DFT results

According to DFT (LDA), the rhombohedral Zr2AlN(11-20) surface (space group No. 166) (9.6 Å film) (remark: doubtful: it includes the strain energy of another functional's geometry) has a γ_surf of 2.10 J/m^2. According to r2SCAN+rVV10, the hexagonal Hf3PdNi2Al3(10-10) surface (space group No. 189) (6.0 Å film) (remark: doubtful: it includes the strain energy of another functional's geometry) has a γ_surf of 2.64 J/m^2. According to Stillinger-Weber (force field), the monoclinic ordered CdS0.2Te0.8(010) surface (space group No. 8) (9.0 Å film) has a γ_surf of 0.61 J/m^2. According to DFT-r2SCAN, the (101) surface of MgHf4In5 (space group P4/mmm) (9.2 Å film) has a γ_surf of 1.42 J/m^2.